{"compound": "Al2Sc", "space_group": "No. 227", "system": "site-exchange disorder, S_LRO = 0.01, versus 1 for the ordered crystal and 0 for random site occupancy", "method": "PBEsol", "remark": "the lattice partly rebuilt itself on relaxing; a cell changed shape, which a film might not allow", "density [g/cm³]": 2.91, "volume change from the perfect crystal with as many sites (uncertain by 0.5 points or more) [%]": 5.7}
{"compound": "solid Pd(C11H21N2)2 (C11H21N2 has SMILES CC(=CC(C)=NC(C)C)[N-]C(C)C)", "system": "crystal of discrete molecules packed in P-1, 2 f.u. in the primitive cell", "method": "rev-vdW-DF2", "density [g/cm³]": 1.357}
{"compound": "TiSi2", "space_group": "Fddd", "system": "randomly placed Ar atoms on Si sites, 2.9 per 100 lattice sites, or 4% of the Si sites", "method": "PBEsol", "density [g/cm³]": 4.13, "volume change from the perfect crystal with as many sites (uncertain by 0.5 points or more) [%]": 2.1}
{"compound": "P21/c HfO2 with S substituting for 3.12% of the anions", "system": "no external stress, supercell composition Hf32O62S2", "method": "r²SCAN+rVV10", "density [g/cm³]": 10.185, "effective polar phonon frequency [cm-1]": 333}